DFT results

Compound & System & Theory & Remark & Result \\
\hline
CoCp(CO)2 adsorbed on Si-terminated CoSi2(111) precovered with 8.1 Cl per nm² & cell cross-section 1.49 nm^2 & r2SCAN+rVV10//rev-vdW-DF2 & the same calculation in rev-vdW-DF2 missed its lab check on clean surfaces; the surface itself rearranges & binding energy to the surface (negative if bound) -0.54 eV \\
Ga-Zn-O in the amorphous phase (Ga:Zn at. ratio 1:2) & Zn atom (bonded to 4 O; 3.96 Å from the defect) at interstitial H (charge -1; as a hydroxyl; nearest metals Zn at 2.2 Å, Zn at 2.4 Å, Zn at 2.4 Å, Zn at 2.5 Å and Zn at 2.6 Å) & LAK on r2SCAN geometries & such values missed their lab check; a learned potential made the glass; metals trap two of the electrons, and in HSE06 such forms are almost never as stable as charge +1; includes a lasting rearrangement of the glass & electric quadrupole interaction constant C_Q(⁶⁷Zn) 27.5 MHz \\